compound & symmetry & case & theory & remark & result \\
\hline
MnCoPtGa intermetallic & F-43m, no. 216 & (110) slab, d$_{slab}$ = 4.2 Å & hybrid DFT (HSE06) & - & density of electronic states g(E) within roughly 0.2 eV on either side of the Fermi level 0.331 states/eV per atom; spin polarization ratio near the Fermi energy -25.84 %; largest atomic spin magnetic moment 4.262 μB \\
NiSeS & P213 & (001) surface, 5.7 Å film & DFT (r2SCAN) & - & density of electronic states g(E) within roughly 0.2 eV on either side of the Fermi level 0.284 states/eV per atom \\
Cu$_{3}$Sn intermetallic & - & (0001)-oriented slab, t ≈ 8 Å, outermost Sn atoms replaced with Sb & DFT (LDA) & - & density of electronic states g(E) within roughly 0.2 eV on either side of the Fermi level 0.374 states/eV per atom \\
cobalt titanium sulfide CoTi$_{2}$S$_{4}$ & C2/m, no. 12 & (010) slab, d$_{slab}$ = 6.6 Å & DFT (r2SCAN) & - & density of electronic states g(E) within roughly 0.2 eV on either side of the Fermi level 0.600 states/eV per atom \\
C$_{3}$SiTa$_{2}$W$_{2}$(010) surface & C2/m, no. 12 & d$_{slab}$ = 4.6 Å & TM & - & density of electronic states g(E) within roughly 0.2 eV on either side of the Fermi level 0.532 states/eV per atom \\
CoPdZn$_{2}$ intermetallic & P4/mmm, no. 123 & (110) slab, d$_{slab}$ = 4.1 Å & DFT-PBEsol & - & density of electronic states g(E) within roughly 0.2 eV on either side of the Fermi level 0.759 states/eV per atom; spin polarization ratio near the Fermi energy -39.24 %; largest atomic spin magnetic moment 1.426 μB \\
In$_{4}$Bi intermetallic & C2/m, no. 12 & - & HSE12s & - & density of electronic states g(E) within roughly 0.2 eV on either side of the Fermi level 0.415 states/eV per atom \\
Ti$_{4}$IrRh intermetallic & P4/mmm, no. 123 & (101) slab, d$_{slab}$ = 11.6 Å & rev-vdW-DF2 & - & density of electronic states g(E) within roughly 0.2 eV on either side of the Fermi level 0.806 states/eV per atom \\
ScCoFeGe2 & I-4m2 & (100) surface, 3.9 Å film & DFT (r2SCAN) & - & density of electronic states g(E) within roughly 0.2 eV on either side of the Fermi level 0.698 states/eV per atom; spin polarization ratio near the Fermi energy -5.66 %; largest atomic spin magnetic moment 2.713 μB \\
SrAu$_{2}$AgAl$_{2}$ intermetallic & - & (11-20)-oriented slab, t ≈ 9 Å, outermost Ag atoms replaced with Mg & DFT-PBEsol & doubtful & density of electronic states g(E) within roughly 0.2 eV on either side of the Fermi level 0.417 states/eV per atom \\
CaMgLa$_{2}$ intermetallic & P4/mmm, no. 123 & (110) slab, d$_{slab}$ = 11.3 Å & r²SCAN+D3(BJ)-ATM & - & density of electronic states g(E) within roughly 0.2 eV on either side of the Fermi level 1.126 states/eV per atom \\
Ni$_{2}$MnGa intermetallic & I4/mmm, no. 139 & (100) slab, d$_{slab}$ = 3.7 Å & WC & - & density of electronic states g(E) within roughly 0.2 eV on either side of the Fermi level 0.591 states/eV per atom; spin polarization ratio near the Fermi energy -7.03 %; largest atomic spin magnetic moment 4.140 μB \\
InGa$_{4}$Bi intermetallic & - & (11-20)-oriented slab, ~7 Å thick & DFT-PBEsol & doubtful & density of electronic states g(E) within roughly 0.2 eV on either side of the Fermi level 0.411 states/eV per atom \\
FeCoPt$_{4}$Ni$_{4}$ intermetallic & P4mm, no. 99 & - & hybrid DFT (HSE06) & - & density of electronic states g(E) within roughly 0.2 eV on either side of the Fermi level 0.364 states/eV per atom; spin polarization ratio near the Fermi energy -40.14 %; largest atomic spin magnetic moment 3.388 μB \\
CSc$_{6}$Si$_{2}$(111) surface & Fm-3m, no. 225 & d$_{slab}$ = 15.0 Å & DFT-PBEsol & - & density of electronic states g(E) within roughly 0.2 eV on either side of the Fermi level 1.080 states/eV per atom \\
rhodium cobalt selenide Rh$_{2}$CoSe$_{6}$ & - & (100)-oriented slab, ≈9-Å-thick layer with the outermost Se substituted by S, indices in the ordered crystal's lattice basis & DFT (r2SCAN) & doubtful: the average over energy may be far from the value at the Fermi level itself, and can even change the other way & density of electronic states g(E) within roughly 0.2 eV on either side of the Fermi level 0.700 states/eV per atom \\